Computed values

Calculations on rocksalt CaO(100) surface (space group Fm-3m, cubic) (terminated by CaO over CaO) with r²SCAN yield an out-of-plane displacement of outer calcium atoms (positive away from the slab centre) of -0.03 Å and an out-of-plane displacement of outer oxygen atoms (positive away from the slab centre) of -0.05 Å.

Calculations on TbAl4(001) surface (space group Imma, orthorhombic) (terminated by a half-occupied layer of Al over TbAl) with r²SCAN yield an out-of-plane displacement of outer aluminum atoms (positive away from the slab centre) of -0.19 Å.

With r²SCAN, we obtain for the (103) surface of DyCr2Si2 (space group I4/mmm) (ending in Cr over Si) an out-of-plane displacement of outer chromium atoms (positive away from the slab centre) of -0.11 Å.

With r²SCAN, we obtain for a (011)-oriented surface of open-framework Si (Si24) (space group Cmcm, orthorhombic) (terminated by Si over Si and Si) an out-of-plane displacement of outer silicon atoms (positive away from the slab centre) of -0.35 Å.

Calculations on YRuO4(001) surface (space group P2_1/c, monoclinic) (terminated by O over Y) with r²SCAN yield an out-of-plane displacement of outer oxygen atoms (positive away from the slab centre) of -0.03 Å.

Calculations on Mn2TaS6(10-1) surface (space group C2/m, monoclinic) (terminated by 2 S over 4 S) with r2SCAN+rVV10 yield an out-of-plane displacement of outer sulfur atoms (positive away from the slab centre) of 0.05 Å.

With r²SCAN, we obtain for Tl2Cu(SeO4)2·6H2O Tutton's salt(100) surface (terminated by 2 O over Tl) an out-of-plane displacement of outer oxygen atoms (positive away from the slab centre) of -0.16 Å.

Calculations on ZrAu3(021) surface (space group Pmmn, orthorhombic) (terminated by ZrAu3 over ZrAu3) with r²SCAN yield an out-of-plane displacement of outer zirconium atoms (positive away from the slab centre) of -0.33 Å.

With r²SCAN, we obtain for Tb2Al3Si2(001) surface (space group C2/m, monoclinic) (terminated by a half-occupied layer of Al over Al and Tb) an out-of-plane displacement of outer aluminum atoms (positive away from the slab centre) of -0.07 Å.

Calculations on the (101) surface of AuSn3Se2 (space group I4/mmm) (ending in half a plane of Sn over Se, Sn and Au) with r2SCAN+rVV10 yield an out-of-plane displacement of outer tin atoms (positive away from the slab centre) of -0.36 Å.

Calculations on LaAl4(112) surface (space group I4/mmm, tetragonal) (terminated by Al over LaAl2) with r²SCAN yield an out-of-plane displacement of outer aluminum atoms (positive away from the slab centre) of 0.08 Å.

Calculations on Rb3CrF7(110) surface (space group P4/mbm, tetragonal) (terminated by a half-occupied layer of Rb2F2 over Rb) with r2SCAN+U yield an out-of-plane displacement of outer rubidium atoms (positive away from the slab centre) of -0.42 Å and an out-of-plane displacement of outer fluorine atoms (positive away from the slab centre) of -0.35 Å.

Calculations on Mg4MnTe4Se(210) surface (space group I-4, tetragonal) (terminated by Mg over Mg2MnTe4Se) with r2SCAN+rVV10 yield an out-of-plane displacement of outer magnesium atoms (positive away from the slab centre) of -0.54 Å.

With r²SCAN, we obtain for the (100) surface of SrCaZnAsP (space group Cmc21) (ending in SrCaZnAsP over SrCaZnAsP) an out-of-plane displacement of outer calcium atoms (positive away from the slab centre) of -0.23 Å, an out-of-plane displacement of outer arsenic atoms (positive away from the slab centre) of 0.17 Å, an out-of-plane displacement of outer strontium atoms (positive away from the slab centre) of -0.06 Å, an out-of-plane displacement of outer zinc atoms (positive away from the slab centre) of -0.08 Å and an out-of-plane displacement of outer phosphorus atoms (positive away from the slab centre) of -0.10 Å.

Calculations on NaCl-type ErP(110) surface (terminated by a half-occupied layer of ErP over ErP) with r²SCAN yield an out-of-plane displacement of outer erbium atoms (positive away from the slab centre) of -0.24 Å and an out-of-plane displacement of outer phosphorus atoms (positive away from the slab centre) of -0.03 Å.

With r²SCAN, we obtain for the (101) surface of BaLaCuS3 (space group Pnma) (ending in S over S) an out-of-plane displacement of outer sulfur atoms (positive away from the slab centre) of -0.22 Å.

Calculations on fcc NpH2(110) surface (terminated by NpH2 over NpH2) with r²SCAN yield an out-of-plane displacement of outer neptunium atoms (positive away from the slab centre) of -0.14 Å and an out-of-plane displacement of outer hydrogen atoms (positive away from the slab centre) of 0.05 Å.

Calculations on Sc6C2NS3(10-1) surface (space group C2/m, monoclinic) (terminated by 3 Sc over C2NS3) with r²SCAN yield an out-of-plane displacement of outer scandium atoms (positive away from the slab centre) of -0.15 Å.

With r²SCAN, we obtain for TaRu3(111) surface (space group Pm-3m, cubic) (terminated by TaRu3 over TaRu3) an out-of-plane displacement of outer tantalum atoms (positive away from the slab centre) of -0.15 Å and an out-of-plane displacement of outer ruthenium atoms (positive away from the slab centre) of -0.06 Å.

With r²SCAN, we obtain for Gd5Ru2(110) surface (space group C2/c, monoclinic) (terminated by Gd over Ru) an out-of-plane displacement of outer gadolinium atoms (positive away from the slab centre) of -0.35 Å.

With r²SCAN, we obtain for YbOs2Si2(001) surface (space group I4/mmm, tetragonal) (terminated by a half-occupied layer of Yb over Si) an out-of-plane displacement of outer ytterbium atoms (positive away from the slab centre) of -0.33 Å.

With r²SCAN, we obtain for Na3VOS3(010) surface (space group Cmc2_1, orthorhombic) (terminated by Na3S3 over VO) an out-of-plane displacement of outer sulfur atoms (positive away from the slab centre) of 0.02 Å.

With r²SCAN, we obtain for the (0001) surface of Hf5S8 (space group R-3m) (ending in half a plane of Hf over 4 S) an out-of-plane displacement of outer hafnium atoms (positive away from the slab centre) of -0.53 Å.

Calculations on PbZrO3(010) surface (space group Amm2, orthorhombic) (terminated by O over PbZrO) with r²SCAN yield an out-of-plane displacement of outer oxygen atoms (positive away from the slab centre) of 0.51 Å.

Calculations on the (001) surface of Nb2AuSn (space group I4/mmm) (ending in half a plane of AuSn over 2 Nb) with r²SCAN yield an out-of-plane displacement of outer tin atoms (positive away from the slab centre) of -0.07 Å and an out-of-plane displacement of outer gold atoms (positive away from the slab centre) of -0.30 Å.

Calculations on the (20-1) surface of Ti7P4 (space group C2/m) (ending in half a plane of Ti over P) with r²SCAN yield an out-of-plane displacement of outer titanium atoms (positive away from the slab centre) of -0.15 Å.

Calculations on Y4Ag3Au(100) surface (space group P4/mmm, tetragonal) (terminated by a half-occupied layer of Y over Ag3Au) with r²SCAN yield an out-of-plane displacement of outer yttrium atoms (positive away from the slab centre) of -0.15 Å.

With r2SCAN+rVV10, we obtain for hexagonal Ge2Sb2Te5(01-11) surface (space group P-3m1, trigonal) (terminated by Te over Ge) an out-of-plane displacement of outer tellurium atoms (positive away from the slab centre) of -0.04 Å.

With r²SCAN, we obtain for the (10-1) surface of Mg4Ag2In5 (space group P2/m) (ending in In over Mg) an out-of-plane displacement of outer indium atoms (positive away from the slab centre) of 0.09 Å.

Calculations on Mg2MnTi3S8(0001) surface (space group R-3m, rhombohedral) (terminated by a half-occupied layer of Mn over Mg) with r²SCAN yield an out-of-plane displacement of outer manganese atoms (positive away from the slab centre) of -0.78 Å.

Calculations on Co(VO)2(PO4)2(001) surface (space group P2_1/c, monoclinic) (terminated by O over a half-occupied layer of P and 2 O) with r2SCAN+U yield an out-of-plane displacement of outer oxygen atoms (positive away from the slab centre) of -0.11 Å.

Calculations on MgNbF6(100) surface (space group C2/m, monoclinic) (terminated by a half-occupied layer of F over 2 F and MgNb) with r²SCAN yield an out-of-plane displacement of outer fluorine atoms (positive away from the slab centre) of 0.04 Å.